1. Mg2Cd2S3Se(010) slab (Cm), 4.1 Å film: DFT-PBEsol surface energy 0.41 J/m²
2. ZrSnO4(001) slab (C2/c), 5.7 Å film: SevenNet-0 (machine-learned potential) surface energy 1.33 J/m²
3. SrY2Ni4Ga2 (C2/m), (010) surface, 8.1 Å film: DFT-HSE06 (remark: doubtful: it includes the strain energy of another functional's geometry) surface energy 1.35 J/m²
4. Rh2Co5 (R-3m), (11-20) surface, 3.8 Å film: DFT-r2SCAN surface energy 2.39 J/m²
5. Hf2MoZn2(100) slab (Cmmm), 7.3 Å film: DFT-r2SCAN surface energy 2.02 J/m²
6. Pb2SSe(001) slab (I41/amd), 9.0 Å film: DFT (LDA) (remark: doubtful: it includes the strain energy of another functional's geometry) surface energy 0.38 J/m²
7. Ir3Co4(11-20) slab (R-3m), 6.6 Å film: DFT-r2SCAN surface energy 2.57 J/m²
8. Ca3Pt2Au(010) slab (Cmmm), 14.7 Å film: optPBE-vdW (remark: doubtful: it includes the strain energy of another functional's geometry) surface energy 0.88 J/m²
9. Nb4GaGe(101) slab (P4/mcc), 6.0 Å film: DFT-HSE06 (remark: doubtful: it includes the strain energy of another functional's geometry) surface energy 2.32 J/m²
10. MgRu2Al3 (P4/mmm), (110) surface, 8.7 Å film: DFT-HSE06 (remark: doubtful: it includes the strain energy of another functional's geometry) surface energy 1.87 J/m²
11. SrAsH(110) slab (P21/m), 15.8 Å film: DFT-HSE06 surface energy 0.32 J/m²
12. WAg (Cmme), (100) surface, 7.9 Å film: DFT (LDA) (remark: doubtful: it includes the strain energy of another functional's geometry) surface energy 2.10 J/m²
13. Au3Cu2(001) slab (C2/m), 13.4 Å film: vdW-DF-cx (remark: doubtful: it includes the strain energy of another functional's geometry) surface energy 1.49 J/m² [measured: Cu0.4Au0.6 (alloy): mean surface energy 0.91 J/m² (1123 K)]
14. LaScAgGa (F-43m), (110) surface, 10.1 Å film: DFT-HSE06 (remark: doubtful: it includes the strain energy of another functional's geometry) surface energy 1.00 J/m²
15. BNbO4(110) slab (F-43m), 8.1 Å film: DFT-PBEsol surface energy 2.09 J/m²
16. MgZn2SSe2(100) slab (I-4m2), 7.9 Å film: DFT-HSE06 surface energy 0.41 J/m²